Computed values

## Ba4Sn3O10 [Cmce], start: HSE06
G₀W₀@HSE06 (with r2SCAN's spin-orbit coupling added) results
least direct gap by G0W0 from HSE06 with spin-orbit coupling: 5.69 eV
excess of the least direct gap over the band gap by G0W0 from HSE06 with spin-orbit coupling: 0.06 eV

## Ag2SiO3 [P212121], start: HSE06
G₀W₀@HSE06 (with r2SCAN's spin-orbit coupling added) results
least direct gap by G0W0 from HSE06 with spin-orbit coupling: 2.83 eV
excess of the least direct gap over the band gap by G0W0 from HSE06 with spin-orbit coupling: 0.00 eV

## SrNb2O4 [Pbcm], start: HSE06
G₀W₀@HSE06 (with r2SCAN's spin-orbit coupling added) results
least direct gap by G0W0 from HSE06 with spin-orbit coupling: 2.41 eV
excess of the least direct gap over the band gap by G0W0 from HSE06 with spin-orbit coupling: 0.32 eV

## pyrite-type ZnSe2, start: HSE06
G₀W₀@HSE06 (with r2SCAN's spin-orbit coupling added) results
least direct gap by G0W0 from HSE06 with spin-orbit coupling: 2.25 eV
excess of the least direct gap over the band gap by G0W0 from HSE06 with spin-orbit coupling: 0.33 eV

## ZnPSeS2 [C2/m], start: HSE06
G₀W₀@HSE06 (with r2SCAN's spin-orbit coupling added) results
least direct gap by G0W0 from HSE06 with spin-orbit coupling: 3.69 eV
excess of the least direct gap over the band gap by G0W0 from HSE06 with spin-orbit coupling: 0.37 eV

## GaInZnO4 [R3m], start: HSE06
G₀W₀@HSE06 (with r2SCAN's spin-orbit coupling added) results
least direct gap by G0W0 from HSE06 with spin-orbit coupling: 3.91 eV
excess of the least direct gap over the band gap by G0W0 from HSE06 with spin-orbit coupling: 0.00 eV

## BeHg2Te3 [Cmc21], start: HSE06
G₀W₀@HSE06 (with r2SCAN's spin-orbit coupling added) results
least direct gap by G0W0 from HSE06 with spin-orbit coupling: 1.26 eV
excess of the least direct gap over the band gap by G0W0 from HSE06 with spin-orbit coupling: 0.00 eV